Calculated properties

| Crystal | Symmetry | Functional | Theoretical E_gap [eV] |
|---|---|---|---|
| monoclinic MnBaB2O5 | P2_1/c | HSE | 4.27 |